Calculated properties

Q: What does HSE06 hybrid DFT give for the (10-11) surface of Pt6Ga8Si in R-3 (11.7 Å film) (remark: doubtful: it includes the strain energy of another functional's geometry)?
A: The surface energy per unit area is 1.33 J m⁻².

Task: estimate the r2SCAN meta-GGA result for cubic FeSi2 in Fm-3m.
Answer: a 5.343 Å, theoretical density 4.877 g/cm³, average nearest-neighbour interatomic distance 2.314 Å and minimum distance between any two atoms 2.314 Å
Experiment gives FeSi2 (Fm-3m) a = 5.43 Å (γ, cubic CaF2 type, metastable phase). Experiment gives FeSi2 (Cmce) a density of 4.74 g/cm³.

Q: What does mTASK give for substitutional Mo on the Zn site in tetragonal Ga2ZnO4 in I41/amd (1 in 4)?
A: The total spin magnetic moment of the cell is 3.958 μB and the largest local magnetic moment (spin contribution) is 3.228 μB.

Q: What does r2SCAN meta-GGA give for a neutral Se vacancy (site 1 of 6) in triclinic BaB2SiSe6 in P1 (30-atom cell, from the pure elements)?
A: The energy of formation is 2.16 eV.

Q: What does PET-OMAD-S (machine-learned potential) give for monoclinic Rb2Si2Se5 in C2/c?
A: The average volume per atom is 32.1 A^3/atom.

Task: estimate the r2SCAN meta-GGA result for a (110) film of Co2GaAl (about 8 Å thick, with In for the outermost Al).
Answer: calculated band-gap energy 0.00 eV

Q: What does WC give for orthorhombic ordered Mg0.5Hg0.5Te in Pmn21?
A: The enthalpy of formation is -0.48 eV atom⁻¹.

Q: What does HSE06 hybrid DFT give for Na2CrO4 in I-42m?
A: The calculated largest energy gap near the Fermi level is 4.516 eV and the calculated gap between the highest occupied and lowest unoccupied levels is 4.516 eV.